We ran r2SCAN on r2SCAN+rVV10 geometries on a surface W atom (bonded to 10 W, and to O and C of the adsorbate; level with the adsorbate-free surface's top heavy atom) beside reacted CoCp(CO)2 (split into C6H5CoO (on W) and CO (on W)) on pristine W(110) (adsorption density 0.88 nm⁻²) (remark: other products may be lower) and found that its ground-state partial charge on W from Bader analysis is 0.37 e and its final-state Bader charge of W, including the core-hole charge is -0.19 e.